First-principles data

reaction chd* → cyclo[CH2CHCHCHCHCH]* + H* on Ru(0001) precovered with 1.9 (MeCp) per nm², 1.59 nm² cell, chd: 1,3-cyclohexadiene | harmonic transition-state theory on rev-vdW-DF2 (remark: this method missed its lab check on clean surfaces' barriers; may be too fast, as any rise to the separated fragments isn't counted) | log10 of the forward rate constant in s⁻¹ (200 °C) 12.0 | log10 of the forward rate constant in s⁻¹ (300 °C) 12.2 | log10 of the forward rate constant in s⁻¹ (400 °C) 12.3
surface reaction BOC(CH3)(CHC(CH3)(O))(ads) → acac(ads) + B(ads) on Mo(111), acac: acetylacetonate | rev-vdW-DF2 | B-O distance in the transition state (breaking bond) 2.12 Å | magnitude of the transition state's imaginary frequency (rigid slab) 131 cm-1 | net Bader charge on the adsorbate in the transition state -1.84 e | zero-point correction to the forward barrier -0.02 eV